Computed values

| Compound | Space group | Case | Theory | Magnetic moment [μB/atom] |
|---|---|---|---|---|
| FeSi-type CrGe | - | spins tetrahedral | DFT (r2SCAN) | 0.00 |
| cubic Mn3Si | Pm-3n | at 6 GPa | DFT (PBEsol) | 0.36 |
| tetragonal BaCrS2 | P4/nmm | spins parallel | PBEsol+SOC | 0.99 |
| rhombohedral Fe3Cu4 | R3 | +4.5% biaxial strain in the (10-10) plane, other dimensions held | hybrid DFT (HSE06) | 1.33 |
| monoclinic CoPt4Ni8 | C2/m | - | DFT (r2SCAN) | 0.75 |
| Sr4TiCoO8 | Cmmm | - | vdW-DF-C09 | 0.07 |
| trigonal HfVS3Te | P3m1 | -3% biaxial strain in the (0001) plane | rev-vdW-DF2 | 0.16 |
| triclinic CuMnO2 | P-1 | -2% uniaxial strain along [100] | mBJ | 0.00 |